Calculated properties

Hf2ZrVN4 (P4mm); PBEsol (remark: not the ground state); formation energy -1.65 eV/atom
Na8SF6 (No. 148); PBEsol; formation energy -2.27 eV/atom
BaSrNi2Ru2Ge4 (No. 21); MACE-MPA-0 (machine-learned potential); formation energy -0.47 eV/atom
In4SiGeS2Te4 (No. 38); PBEsol; formation energy -0.20 eV/atom
Co4Cu5 (No. 139); PBEsol; formation energy 0.14 eV/atom
La2AlPb (No. 38); TPSS (remark: doubtful: it includes the strain energy of another functional's geometry); formation energy -0.45 eV/atom
LiSeAsS (Pm); PET-OMAD-S (machine-learned potential); formation energy -0.61 eV/atom
Cs2TiF6 (No. 225); r2SCAN; formation energy -3.55 eV/atom